ordered Hg0.4Zn0.6Se0.2S0.6Te0.2 (Pm)
functional: PBEsol
enthalpy of mixing ΔH_mix from the R3m end members Hg2Zn3Se4Te and Hg2Zn3S4Te: -1.411 meV per atom